DFT results

According to HSE06, oxygen vacancy with incorporated fluorine near the interface between amorphous Hf₀.₅Zr₀.₅O₂ and the amorphous SiO₂ beneath it (0.3 Å deep in a-Hf₀.₅Zr₀.₅O₂, measured from interface 1) (remark: one site in one model; this method missed its lab check) has an A_iso(91Zr) of the atom with the highest spin population, q = 0 of 102.5 MHz.